TASK gives an O dangling bond (backed by one Si) with added CH3 near the interface of SiO2 on the polar faces of 4H-SiC (3.3 Å into the amorphous SiO2 from interface 1, the Si face, (0001), of 4H-SiC against SiO2) (remark: one site in one model; a metastable level in HSE06; a lower structure may be missing; the carrier is trapped on other atoms nearby; the same calculation in HSE06 missed its lab check) a Fermi level above the 4H-SiC VBM at which charge states +2 and +1 have equal formation energy of 0.66 eV. r²SCAN gives an interstitial C atom close to the interface between Al$_{2}$O$_{3}$ and 4H-SiC(0001) (d = 0.5 Å into a-Al$_{2}$O$_{3}$, interface 2 (4H-SiC C face, (000$\bar{1}$)), 1C+3Si bonded at charge +2, 2Al+1C+1Si bonded at charge -4) (remark: one site in one model; a metastable level in HSE06; includes a wider rearrangement of the stack; involves a charge that breaks a bond of the interface's own; not converged with the cell's size; the same calculation in HSE06 missed its lab check) a Fermi level above the 4H-SiC VBM at which charge states 0 and -1 have equal formation energy of 1.48 eV and a Fermi level above the 4H-SiC VBM at which charge states -1 and -2 have equal formation energy of 0.54 eV.